First-principles data

Y₂Au₃Sn₂ (R3̄m)
functional: DFT-r2SCAN
cell volume per atom: 22.4 A^3/atom

ZrTi₂Pd (P4/mmm)
functional: DFT-r2SCAN
cell volume per atom: 17.7 A^3/atom

Y₄Mg₃Au (P4/mmm)
functional: DFT-r2SCAN
cell volume per atom: 26.4 A^3/atom

Rb₂AcPaTe₄ (P2/m)
functional: r²SCAN+rVV10
cell volume per atom: 40.6 A^3/atom

ordered Rb₀.₅Li₀.₅CdCl₃ (C2/c)
functional: r²SCAN+rVV10
cell volume per atom: 29.3 A^3/atom

Ti3Ni4Sb4 (I-42m)
functional: DFT-r2SCAN
cell volume per atom: 18.2 A^3/atom

NpO₂Br₂ (I4/mmm)
functional: r²SCAN+rVV10
cell volume per atom: 25.7 A^3/atom

Tl3PrDy2Te6 (C2/m)
functional: r²SCAN+rVV10
cell volume per atom: 34.7 A^3/atom